Within r2SCAN+rVV10, a surface Mo atom (bonded to 2 O and 10 Mo, and to Cl of the adsorbate; 1.1 Å below the adsorbate-free surface's top heavy atom; one of 2 alike) beside reacted MoCl5 (split into Cl4Mo (on Mo and O) and Cl (on Mo)) on Mo(110)-(2×1) with 0.5 ML of O in threefold hollow sites (surface coverage 0.89 nm⁻²) (remark: other products may be lower) is found to have a length of the shortest molybdenum–oxygen bond of 2.03 Å, a largest bond length d(Mo–O) of 2.05 Å, a shortest Mo–Mo bond of 2.64 Å, an upper end of the Mo–Mo bond-length range of 3.17 Å and a bond length between surface Mo and adsorbate Cl of 2.92 Å.